First-principles data

When the (11-20) surface of TaGe2Sb in R3m (7.3 Å film) is calculated with DFT-PBEsol, the average distance from each atom to its closest neighbor is 2.637 angstrom, the film thickness t from the outermost nuclear positions is 6.747 angstrom and the minimum interatomic distance is 2.532 angstrom.
When the hcp osmium(10-10) surface (11.9 Å thick) is calculated with DFT-r2SCAN, the density of states within about 0.2 eV of the Fermi energy is 0.843 states/eV per atom.
We ran DFT-HSE06 on the zirconium titanate(100) surface in No. 31 (7.8 Å thick) and found that its VBM depth below vacuum is 8.40 eV.
We ran PBE+D3(BJ) on BiSbTe3 in P2/m and found that its formation energy from the elements is -0.17 eV/atom.
We ran HSE06@PBE on magnesia and found that its computed energy band gap is 6.52 eV. Experimentally, MgO (Fm-3m) has a band gap of 8.0 eV (rock-salt, approximate value).
When the FeB-type titanium monosilicide(100) surface (9.8 Å thick) is calculated with rev-vdW-DF2 (remark: doubtful: it includes the strain energy of another functional's geometry), the surface formation energy is 2.57 J/m².
We ran PW91 on the (100) surface of Mg4CdS5 in I-4m2 (8.1 Å film) and found that its electron affinity (EA) is 3.19 eV.
We ran DFT-HSE06 on the (11-20) surface of HgZnSeTe in P3m1 (4.3 Å film) and found that its computed smallest direct gap is 2.882 eV.